Calculated properties

Formula; Space group; Functional; Result
monoclinic CuO5Se2; C2/c; r2SCAN; "density 4.39 g/cm³; energy above competing phases -17 meV/atom; cohesive energy 3.67 eV/atom"
Li3Si; Cm; PBE; magnetic moment 0.00 μB/atom
orthorhombic Ca2F7Gd; Immm; r2SCAN; "density 4.86 g/cm³; energy above competing phases 88 meV/atom; cohesive energy 5.66 eV/atom"
tetragonal F6K2NiZn; P4/mmm; r²SCAN+U; volume 13.1 Å³/atom